First-principles data

1. hexagonal BN, complex of a N antisite on the B site and H at an interstitial site (N_B–Hᵢ), at the measured lattice, charge -2, spin 1/2, about C1 symmetry, nucleus: N with 3 B at 1.43 to 1.47 Å, 3.06 Å from the atom with the most spin: PBEsol on HSE06 geometries (remark: the sign means little, as η is near 1) quadrupole coupling eQVzz/h of ¹⁴N 0.11 MHz
2. InGaZnO4 (P2/m), Al on Ga's site next to interstitial F, with its cations ordered, net spin 3 μB at charge +2 and 2 μB at charge +1: DD-r2SCAN (remark: the same atoms are lower as another defect; such values missed their lab check) effective phonon energy (charge +2, along the +2/+1 configuration coordinate) 24 meV, relaxation energy (charge +1, from the geometry of charge +2) 1.48 eV, Huang Rhys factor (charge +1, from the geometry of charge +2) 44, effective phonon energy (charge +1, along the +2/+1 configuration coordinate) 30 meV, emission width at 0 K (electron capture at charge +2) 0.51 eV
3. bare (001) surface of monoclinic HfO₂, C atom (bonded to 3 F and C; C-F 1.31 to 1.43 Å, C-C 1.54 Å) of intact adsorbed hexafluoroacetylacetone (enol), coverage 0.95 per nm²: HSE06 ΔSCF on r2SCAN+rVV10 geometries (remark: its lab check passed, but had no case like this; the surface is metastable, as it has a lower form; at best metastable, as a reacted form is lower; a bond of the surface opens; less sure, as electrons probably drifted into a level that the hole pulls down) core-level C 1s binding energy (from the vacuum level of the adsorbate-free surface, calibrated to one measured line) 298.49 eV
4. gas-phase reaction [ZnMeI]2 → 2 ZnMeI: a collision-limit estimate on ωB97M-V//PBE0-D3(BJ) (remark: not checked against measurements) log10 of an upper bound on the high-pressure rate constant in s⁻¹ (200 °C) 10.7, log10 of an upper bound on the high-pressure rate constant in s⁻¹ (300 °C) 11.8, log10 of an upper bound on the high-pressure rate constant in s⁻¹ (400 °C) 12.6
5. pre-reactive complex for the protonolysis reaction CoCl₂ + HCOOH → Co(HCOO)Cl + HCl in the gas phase, quartet: PW6B95-D3(BJ)//ωB97X-D3(BJ) (remark: not checked against measurements) enthalpy at 298 K relative to the separated reactants -97.9 kJ/mol
6. gaseous W(CO)4(NMe3)⁻, doublet, anion of: tetracarbonyl(trimethylamine)tungsten: ωB97X-D3(BJ) zero-point energy 4.241 eV
7. fluorinated monoclinic ZrO₂(1̄11) carrying 18.0 F per square nanometre, etch step *ZrF4 + HCl(g) → *ZrF4-Cl + H (on 1 O), where Cl is shared with Zr (HCl splitting its H-Cl bond), at a site with one Zr that starts bonded to O at 1.97, O at 1.99, O at 2.24, F at 2.02, F at 2.07, F at 2.16 and F at 2.36 Å, 1.33 nm² cell: r2SCAN+rVV10 (remark: not checked against measurements; the surface is metastable, as it has a lower form) adsorption energy before reaction (negative if bound) -0.39 eV
8. amorphous SiO2 on amorphous InGaZnO4, In atom (bonded to 5 O at 2.01 to 2.33 Å; 4.0 Å from the defect's centre; 0.7 Å into the amorphous SiO2 from the interface) at an O vacancy with added N (charge +5; 2.1 Å into the amorphous InGaZnO4 from the interface) in a stack: r2SCAN ΔSCF on HSE06 geometries (remark: atoms' shifts narrowly missed their lab check; one small model of the interface; includes a wider rearrangement of the stack; an unsure alignment; atoms move off their sites; the passivant doesn't stay bonded at the defect; a final state kept from drawing electrons into an empty level; includes this model's interface dipole) core-level In 3d binding-energy shift (relative to the mean line inside the amorphous InGaZnO4 without the defect) 2.51 eV
9. hydroxylated α-cristobalite SiO₂(101) (single silanols, 4.9 OH/nm²), reaction O-SiH2(NHtBu)* + O → O-SiH(NHtBu)* + OH (hydrogen abstraction by a radical; following O-H* + SiH2(NHtBu)2 → O-SiH2(NHtBu)* + tBuNH2; the grafted Si is bonded to one O of the surface), 1.63 nm² cell: r2SCAN+rVV10 (remark: not checked against measurements; no saddle was found) activation barrier (from the start of the path) 0.00 eV, overall barrier (largest rise from any state to a later one, desorption included) 0.22 eV
10. a 2-atom Mo cluster on Si(100)-(2×1), with one H on each dimer atom, lowest form found, including any reaction with the surface: rev-vdW-DF2 (remark: the same calculation in r2SCAN+rVV10 missed its lab check; an atom lies within the surface; the lowest form lies wholly beneath the top layer; it reacts with the surface, and a lower structure may well be missing) binding energy per atom against isolated adatoms (positive if bound) 0.20 eV, energy per atom relative to the bulk metal 2.42 eV
11. amorphous In-Zn oxide (In:Zn = 1:5), O atom (bonded to 2 In and 2 Zn; 2.63 Å from the defect) at an O vacancy (charge +2; the missing O was bonded to 2 In and 2 Zn; nearest metals In at 2.2 Å, Zn at 2.2 Å, In at 2.4 Å, Zn at 2.5 Å and Zn at 3.2 Å): HSE06 on r2SCAN geometries (remark: such values missed their lab check; a learned potential made the glass; the structure isn't a minimum in HSE06) quadrupole coupling C_Q of ¹⁷O 2.82 MHz
12. NH3 adsorbed on Ru(0001) precovered with 1.3 cod per nm², 1.59 nm² cell, cod: 1,5-cyclooctadiene: rev-vdW-DF2 shortest bond from adsorbate N to surface Ru 2.20 Å, N-H bond length within the adsorbate 1.02 Å